First-principles data

Task: estimate the hybrid DFT (HSE06) result for a missing gallium atom with added H near the interface of amorphous SiO2 on amorphous InGaZnO4 (within non-crystalline InGaZnO4, 2.6 Å from interface no. 1) (remark: one site in one model).
Answer: net spin magnetic moment in charge state +2 0.00 Bohr magnetons, shortest bond length of the H atom, to O, charge state +2 0.970 Å and net atomic charge on the H atom from IAO population analysis, charge state +2 0.39 e